DFT results

The etch step (*NH)(*O)2SiF + HF(g) + HF(g) → (*NH)(*O)SiF2 + *OH + HF(g) (HF breaking the Si-O back bond, with a second HF as the proton's relay; NH in place of one of the site's O neighbours) on α-cristobalite SiO₂(101) slab terminated by 4.9 single Si–OH groups per nm² of surface (cell area 1.63 nm²) was studied in transition-state theory on HSE06-D3(BJ)//r²SCAN+rVV10 with a ωB97M-V cluster correction (remark: r2SCAN+rVV10 missed its lab check on barriers; a higher saddle may lie on the way), where its log10 k (k in s⁻¹, reaction from the adsorbed state, 25 °C) equals -14.7, its log10 k (k in s⁻¹, reaction from the adsorbed state, 250 °C) equals -3.5 and its log10 k (k in s⁻¹, reaction from the adsorbed state, 600 °C) equals 2.4.